crystal & case & theory & remark & result \\
\hline
HfO$_2$(-111) (monoclinic, hydroxylated, 2.3 terminal OH nm⁻² + 2.3 bridging OH nm⁻²) & surface Hf atom (bonded to 6 O, and to N of the adsorbate; 1.7 Å below the adsorbate-free surface's top heavy atom; one of 2 alike) beside intact adsorbed Hf(NEtMe)4, coverage 0.76 × 10¹⁴ cm⁻² & HSE06 ΔSCF on r²SCAN+rVV10 geometries & its lab check passed, but had no case like this; less sure for a transition metal in a compound & core-level Hf 4f7/2 binding-energy shift (relative to the substrate's own line) -0.03 eV \\
bare NiAl(110) & Hf atom (bonded to 4 N, and to Ni of the surface) of intact adsorbed Hf(NMe2)4, coverage 1.08 per nm² & PBEsol ΔSCF on r²SCAN+rVV10 geometries & not checked against measurements; less sure for a transition metal in a compound & core-level Hf 4f7/2 binding-energy shift (relative to Hf bonded to 4 N in gaseous Hf(NMe2)4, after adding the adsorbate-free surface's work function) 0.19 eV \\